DFT results

Task: estimate the r²SCAN result for LuPb2 in I4/mmm, #139.
Answer: ε″ (interband, 3 eV) 9.1 and ε″ (interband, 5 eV) 6.2